Simulation summary

Calculations on TaNbW2 (space group Imm2) with PBEsol yield a bulk modulus K of 254 GPa. With PET-OMat-S (machine-learned potential), we obtain for monoclinic La4Ni3Ir (space group Pm) a bulk modulus K of 44 GPa. Calculations on tetragonal TiCr5Ga2 (space group P-4m2) with MACE-MPA-0 (machine-learned potential) yield a bulk modulus K of 175 GPa. Calculations on orthorhombic ordered SrScIn0.5Ga0.5 (space group Imma) with PET-MAD-S 1.6 (machine-learned potential) yield a bulk modulus K of 42 GPa. With PBEsol, we obtain for trigonal Zr3Ti2NbN6 (space group P3m1) a bulk modulus K of 285 GPa. With HSE06, we obtain for hexagonal tungsten diarsenide (space group P-6m2) a bulk modulus K of 128 GPa. With PET-OMat-S (machine-learned potential), we obtain for monoclinic Cd4Zn2Se5Te (space group Cm) a bulk modulus K of 45 GPa. Calculations on rhombohedral potassium azide (space group R-3m) with PBEsol yield a bulk modulus K of 19 GPa. When KN3 (I4/mcm) is measured, the bulk modulus is 18.6 GPa. Calculations on tetragonal CaY2Ag2Au (space group I4mm) with MACE-MPA-0 (machine-learned potential) yield a bulk modulus K of 51 GPa. Calculations on rhombohedral ordered Cd0.2Hg0.6Zn0.2Se (space group R3m) with PBEsol yield a bulk modulus K of 53 GPa. Calculations on cubic TiNi2 (space group Fd-3m) with PBEsol yield a bulk modulus K of 205 GPa. With PET-OMAD-S (machine-learned potential), we obtain for tetragonal Rb2CaMgSb2 (space group P-4m2) a bulk modulus K of 20 GPa. Calculations on tetragonal TiNbAl2 (space group P4/mmm) with PBEsol yield a bulk modulus K of 138 GPa. Calculations on orthorhombic KCa2TaO5 (space group Immm) with PBEsol yield a bulk modulus K of 118 GPa. Calculations on SnPbTi2O6 (space group I4mm) with PET-OMAD-S+D3(BJ) (machine-learned potential) (remark: doubtful: it relaxed to a cell whose proportions differ from the given one's by over 8%) yield a bulk modulus K of 108 GPa. Calculations on triclinic ordered CuHgScTe0.5S2.5 (space group P1) with PET-OMAD-S (machine-learned potential) yield a bulk modulus K of 61 GPa. With PBEsol, we obtain for rhombohedral ordered GaP0.2Sb0.8 (space group R3m) a bulk modulus K of 56 GPa. With HSE06, we obtain for tetragonal Y3Fe2Zn (space group P4/mmm) (remark: doubtful) a bulk modulus K of 60 GPa. With PBEsol, we obtain for tetragonal V2W (space group I4/mmm) a bulk modulus K of 233 GPa. Calculations on RbCdIrI3BrCl2 (space group P1) with PBEsol yield a bulk modulus K of 14 GPa. Calculations on La6P4TeSe (space group C2/m) with PBEsol (remark: doubtful: it relaxed to a cell whose proportions differ from the given one's by over 8%) yield a bulk modulus K of 76 GPa. Calculations on cubic MoCr2Al (space group Fm-3m) with PBEsol yield a bulk modulus K of 198 GPa. With PET-MAD-S 1.6 (machine-learned potential), we obtain for Rb3OI (space group Pm-3m) a bulk modulus K of 18 GPa. With HSE06, we obtain for tetragonal La2AuCu (space group P4/mmm) a bulk modulus K of 58 GPa. Calculations on tetragonal CoPb2 (space group I4/mcm) with SevenNet-0 (machine-learned potential) yield a bulk modulus K of 70 GPa. Calculations on rhombohedral SiSb2Se4 (space group R-3m) with rev-vdW-DF2 yield a bulk modulus K of 40 GPa. With HISS, we obtain for Ba2AlGa3Te8 (space group P-42m) a bulk modulus K of 24 GPa. With PBEsol, we obtain for orthorhombic InAl2P3 (space group Imm2) a bulk modulus K of 80 GPa. Calculations on monoclinic CuCdGaTe3 (space group Cm) with MACE-MPA-0 (machine-learned potential) yield a bulk modulus K of 42 GPa. Calculations on cubic LaCu5 (space group F-43m) with PBEsol yield a bulk modulus K of 114 GPa. Calculations on rhombohedral Al7As5Sb2 (space group R3m) with PET-OMat-S (machine-learned potential) yield a bulk modulus K of 60 GPa. With PET-OMat-S (machine-learned potential), we obtain for monoclinic Cu2CrScO4 (space group C2/m) a bulk modulus K of 144 GPa.